1. Ni2HfO4 [I41/amd]: r2SCAN+U average volume per atom 10.1 Å3/atom
2. AuVSe2 [P21/m]: r2SCAN+rVV10 average volume per atom 21.4 Å3/atom
3. GeIr2O6 [P-31m, #162]: DFT-r2SCAN average volume per atom 12.1 Å3/atom
4. Hf3MoAs6 [P21/m], no spin: r2SCAN+rVV10 average volume per atom 18.5 Å3/atom
5. delta-Ni2Al3: DFT-r2SCAN average volume per atom 13.5 Å3/atom
6. ZnAl2SiN4 [P2_1, #4]: DFT-r2SCAN average volume per atom 10.3 Å3/atom
7. Cu2Cd2O5 [R-3m]: DFT-r2SCAN average volume per atom 11.9 Å3/atom
8. Zn4InP5 [P2_1/m, #11]: r2SCAN+rVV10 average volume per atom 19.7 Å3/atom